First-principles data

According to r2SCAN, Si on Al's site next to Si on Al's site in zinc-blende AlAs in F-43m (charge 0, Cs symmetry, local vibrational mode: the 2nd highest of 6 found about its light atoms, in a phonon gap) (remark: its lab check passed, but had no case like this; the defect has a further local mode, which wasn't calculated) has a vibrational frequency in the harmonic approximation of 320 1/cm, a harmonic vibrational frequency (64-site supercell, single k-point) of 320 1/cm and an ω_harm (both defect Si atoms as ³⁰Si instead of ²⁸Si) of 318 1/cm.
According to rev-vdW-DF2, the band of the bend of OH bonded to Si (mixed with the Si-O stretch of OH bonded to Si; the lower in wavenumber of 2 such; 3 modes per cell) at the reacting site after the step Hf-O-H* + TiCl4 → Hf-O-TiCl3* + HCl (earlier: HfCl4 binds at O-H and loses Cl as HCl, then H2O replaces the grafted group's Cl with OH, releasing HCl (three times)) on α-cristobalite SiO2(101) with 4.9 single silanols per nm² (1.6 nm² cell) (remark: such values missed their lab check in r2SCAN+rVV10; the product may have lower forms) has an intensity-weighted band centre (harmonic) of 870 1/cm.